Bi2O2Se (I4/mmm), Fe substituting for Bi, 1 in 10; DFT-HSE06; a 3.854 Å; lattice parameter c 12.21 Å; mean dopant–neighbour distance over the 4 closest atoms 1.967 Å; relative variation of the volume per atom -1.368 %